First-principles data

DFT (LDA) run on Cd2HgS3 in Cm, P substituting for S (site 2 of 6), 1 in 18 (remark: doubtful: it includes the strain energy of another functional's geometry) finished: substitution energy = 2.30 eV
WC run on Ag4Sn in I4/m finished: density of states within about 0.4 eV of the Fermi level = 0.278 states/eV per atom